Calculated properties

1. BaPd₂Si₄ [I4/mmm, tetragonal]: DFT (r2SCAN) plasma frequency 4.06 eV, rms Fermi velocity 4.89 ×10⁵ m/s, resistivity times mean free path 16.3 ×10⁻¹⁶ Ω m², lowest plasma frequency 3.59 eV, highest plasma frequency 4.27 eV, resistivity times mean free path along best axis 15.2 ×10⁻¹⁶ Ω m²
2. HfAl₇ [Fm3̄m, cubic]: DFT (r2SCAN) plasma frequency 6.55 eV, rms Fermi velocity 7.78 ×10⁵ m/s, resistivity times mean free path 9.65 ×10⁻¹⁶ Ω m²
3. ScPdAu [I4mm]: DFT (r2SCAN) plasma frequency 4.52 eV, rms Fermi velocity 5.03 ×10⁵ m/s, resistivity times mean free path 13.0 ×10⁻¹⁶ Ω m², lowest plasma frequency 4.42 eV, highest plasma frequency 4.73 eV, resistivity times mean free path along best axis 11.3 ×10⁻¹⁶ Ω m²
4. La₃RhSi₂ [Pnma, orthorhombic]: DFT (r2SCAN) plasma frequency 1.06 eV, rms Fermi velocity 2.48 ×10⁵ m/s, resistivity times mean free path 112 ×10⁻¹⁶ Ω m², lowest plasma frequency 0.86 eV, highest plasma frequency 1.32 eV, resistivity times mean free path along best axis 78.3 ×10⁻¹⁶ Ω m²
5. CuZnS₂ [R3m, rhombohedral]: DFT (r2SCAN) plasma frequency 3.69 eV, rms Fermi velocity 4.56 ×10⁵ m/s, resistivity times mean free path 17.0 ×10⁻¹⁶ Ω m², lowest plasma frequency 3.13 eV, highest plasma frequency 3.94 eV, resistivity times mean free path along best axis 14.7 ×10⁻¹⁶ Ω m²
6. Nb₆O₁₃ [C2/m, monoclinic]: DFT (r2SCAN) plasma frequency 0.98 eV, rms Fermi velocity 1.21 ×10⁵ m/s, resistivity times mean free path 71.1 ×10⁻¹⁶ Ω m², lowest plasma frequency 0.54 eV, highest plasma frequency 1.27 eV, resistivity times mean free path along best axis 50.3 ×10⁻¹⁶ Ω m²
7. Y₄IrGe₈ [Pmm2, orthorhombic]: DFT (r2SCAN) plasma frequency 3.74 eV, rms Fermi velocity 5.62 ×10⁵ m/s, resistivity times mean free path 21.2 ×10⁻¹⁶ Ω m², lowest plasma frequency 1.58 eV, highest plasma frequency 4.75 eV, resistivity times mean free path along best axis 13.2 ×10⁻¹⁶ Ω m²
8. InCrTe₂ [R3̄m, rhombohedral]: r²SCAN+rVV10 plasma frequency 2.54 eV, rms Fermi velocity 3.00 ×10⁵ m/s, resistivity times mean free path 33.2 ×10⁻¹⁶ Ω m², lowest plasma frequency 1.59 eV, highest plasma frequency 2.90 eV, resistivity times mean free path along best axis 29.8 ×10⁻¹⁶ Ω m²
9. Pd12Au3Ga [P4/mmm]: DFT (r2SCAN) plasma frequency 4.92 eV, rms Fermi velocity 3.69 ×10⁵ m/s, resistivity times mean free path 9.30 ×10⁻¹⁶ Ω m², lowest plasma frequency 4.74 eV, highest plasma frequency 5.01 eV, resistivity times mean free path along best axis 9.09 ×10⁻¹⁶ Ω m²
10. Ca₂As [I4/mmm, tetragonal]: r²SCAN+rVV10 plasma frequency 0.60 eV, rms Fermi velocity 1.28 ×10⁵ m/s, resistivity times mean free path 206 ×10⁻¹⁶ Ω m², lowest plasma frequency 0.25 eV, highest plasma frequency 0.71 eV, resistivity times mean free path along best axis 150 ×10⁻¹⁶ Ω m²
11. Rh₂Pt₆Cu [C2/m, monoclinic]: DFT (r2SCAN) plasma frequency 4.59 eV, rms Fermi velocity 3.21 ×10⁵ m/s, resistivity times mean free path 8.81 ×10⁻¹⁶ Ω m², lowest plasma frequency 4.00 eV, highest plasma frequency 5.09 eV, resistivity times mean free path along best axis 7.69 ×10⁻¹⁶ Ω m²
12. Hf₂TaNi₉ [P4/mmm, tetragonal]: DFT (r2SCAN) plasma frequency 2.10 eV, rms Fermi velocity 1.53 ×10⁵ m/s, resistivity times mean free path 21.4 ×10⁻¹⁶ Ω m², lowest plasma frequency 1.77 eV, highest plasma frequency 2.25 eV, resistivity times mean free path along best axis 18.8 ×10⁻¹⁶ Ω m²
13. VMo₄Si₃ [I4/mcm, tetragonal]: DFT (r2SCAN) plasma frequency 3.03 eV, rms Fermi velocity 3.01 ×10⁵ m/s, resistivity times mean free path 17.8 ×10⁻¹⁶ Ω m², lowest plasma frequency 2.97 eV, highest plasma frequency 3.14 eV, resistivity times mean free path along best axis 17.5 ×10⁻¹⁶ Ω m²
14. La₃Co [Cmcm, orthorhombic]: DFT (r2SCAN) plasma frequency 2.73 eV, rms Fermi velocity 2.70 ×10⁵ m/s, resistivity times mean free path 19.0 ×10⁻¹⁶ Ω m², lowest plasma frequency 2.39 eV, highest plasma frequency 3.14 eV, resistivity times mean free path along best axis 15.1 ×10⁻¹⁶ Ω m²
15. ThAsTe [P4/nmm, tetragonal]: r²SCAN+rVV10 plasma frequency 4.42 eV, rms Fermi velocity 9.03 ×10⁵ m/s, resistivity times mean free path 23.6 ×10⁻¹⁶ Ω m², lowest plasma frequency 0.83 eV, highest plasma frequency 5.38 eV, resistivity times mean free path along best axis 16.0 ×10⁻¹⁶ Ω m²
16. TaMnFe₂C [P4/mmm, tetragonal]: DFT (r2SCAN) plasma frequency 2.24 eV, rms Fermi velocity 2.26 ×10⁵ m/s, resistivity times mean free path 23.8 ×10⁻¹⁶ Ω m², lowest plasma frequency 1.49 eV, highest plasma frequency 2.54 eV, resistivity times mean free path along best axis 19.0 ×10⁻¹⁶ Ω m²